According to PBE0-D3(BJ)//ωB97X-D3(BJ), the dissociation of CHI2 into CI2 and H in the gas phase (remark: not checked against measurements) has a 0 K bond dissociation energy of 3.94 eV.